First-principles data

a freestanding ZrO<sub>2</sub> membrane with (001) faces and 6 cation layers, derived from the tetragonal P42/nmc polymorph (indexed on a 3.6 × 3.6 × 5.2 Å cell, with 1 HCl taken up on each face per 26 Å² cell) was studied in r²SCAN+rVV10 (remark: not checked against measurements; the film left that phase as it relaxed, and what it became depends on the search), where its excess stress per face along the cell's 5.08 Å edge (positive if tensile) equals -5.67 N/m, its excess stress per face perpendicular to the cell's 5.08 Å edge (positive if tensile) equals -7.71 N/m and its magnitude of the shear excess stress per face along the cell's 5.08 Å edge equals 1.52 N/m.